Compound, Symmetry, Theory, Plasma frequency ωp [eV], Root-mean-square Fermi velocity [×10⁵ m/s], ρ0λ product [×10⁻¹⁶ Ω m²], "ωp,min [eV]", Maximum plasma energy ħω_p [eV], Resistivity–mean free path product along the best axis [×10⁻¹⁶ Ω m²]
Sr2Rh3Ir2B4, Fmmm, r2SCAN meta-GGA, 3.29, 4.17, 21.4, 3.01, 3.58, 19.2